First-principles data

## CsCl-type cesium auride
DFT (PBE) results
theoretical direct gap Eg,dir: 1.781 eV